Simulation summary

compound & symmetry & case & functional & remark & E_seg per Mn atom (bulk → relaxed cleavage surface, negative values weaken cohesion) [eV] & change in relaxed work of separation ΔW_sep/W_sep,0 relative to the pure crystal [%] \\
\hline
copper & Fm-3m & (100) cleavage through a layer of substitutional Mn on Cu sites, Mn areal density 3.92 nm⁻², i.e. 1 per 4 in-plane primitive cells, uncharged cell, interlayer spacing 1.79 Å at the cut & r²SCAN & this method missed its lab check & -0.14 & -2.5 \\